{"formula": "orthorhombic LaCrS3", "sg": "Pnma", "case": "(001)-oriented surface, 6.5 Å film", "xc": "GAM", "maximum site-projected spin moment [μB]": 3.256}